Pb2SeTe, sheet / sX-LDA / fraction of incident light absorbed by the unsupported film at 589 nm: 25.32 % / fraction of incident light absorbed by the unsupported film at 193 nm: 7.782 %
Mo2S2SeTe, sheet, +1.6% biaxial strain in its plane / r²SCAN / fraction of incident light absorbed by the unsupported film at 589 nm: 7.874 % / fraction of incident light absorbed by the unsupported film at 193 nm: 10.91 %